First-principles data

At the r2SCAN level, GdCoGe [Pnma] shows an enthalpy of formation of -0.58 eV per atom. According to r2SCAN shifted to the HSE06 gap, Np₂SrNa₂O₇ [I4/mmm] has a refractive index perpendicular to the c axis at 589 nm of 2.07 and a real part of the refractive index for E ∥ c at 589 nm of 2.03. According to HSE06, Tl2CeAg2Se4 [C2/m] has a calculated smallest direct band-gap energy E_g,dir of 1.59 eV, a calculated band gap including spin-orbit coupling of 1.11 eV and a calculated lowest direct energy gap with spin–orbit effects of 1.47 eV. At the r2SCAN level, CuPdSr₃ [P2₁/m] shows a nearest-neighbour Pd–Cu distance of 2.58 angstrom, a nearest-neighbour Sr–Pd distance of 3.07 angstrom and a nearest-neighbour Sr–Cu distance of 3.13 angstrom.